With PBEsol, we obtain for orthorhombic Fe-Cu compound Fe3Cu in #65 an E_f of 0.1 eV/atom.

With SCAN, we obtain for trigonal SiAl2 in #164 a volume of 15 Å^3/atom.

Calculations on monoclinic Na-Hf-Al compound NaHfAl4 in #6 with PBEsol yield a density of 4.572 g/cc, an avg. NN distance rNN of 2.819 Å, a cell length a of 5.096 Å, a lattice constant b of 2.934 Å, a cell parameter along the c axis of 7.696 Å and a conventional-cell β of 102.5 deg.

Calculations on Ba3ZrOsO7 in I4mm with r²SCAN+rVV10 yield a magnetic moment per atom of 0.2 μB per atom.

With PBE, we obtain for hexagonal ZrTaAlC (zirconium tantalum aluminum carbide) in #187 a volume of 16 Å^3/atom.

With PBE, we obtain for tetragonal Ni9Al3C (nickel aluminum carbide) in #123 a volume of 11 Å^3/atom.

Calculations on trigonal Zn3SeTe2 in #156 with PBE+D3(BJ) yield an E_f of -0.5 eV/atom.

Calculations on trigonal HfTiS4 (hafnium titanium sulfide) in #164 (+2% isotropic strain within the (0001) plane) with r²SCAN+D3(BJ) yield a lowest zone-centre optic mode frequency (negative when imaginary) of 28.99 cm-1.

With GLLB-SC, we obtain for tetragonal ZnHgS2 (zinc mercury sulfide) in #115 a CBM effective mass of 0.12 mₑ.

Calculations on ZrTe2 in P-3m1 (on the lattice of IrTe2) with r²SCAN+rVV10 yield a N(E) within ~0.2 eV of EF of 0.290 states/eV per atom and a mean Fermi velocity ⟨vF⟩ of 4.274 10⁵ m/s.

With PBE, we obtain for Ni2P in P-62m (-2.4% uniaxial strain along [0001]) a N(E) within ~0.2 eV of EF of 0.626 states/eV per atom and a σ (uniaxial, tension positive) of -2.883 GPa.

With PET-MAD-S 1.6 (machine-learned potential), we obtain for antiperovskite Ti3AlN an E_f of -1.1 eV/atom.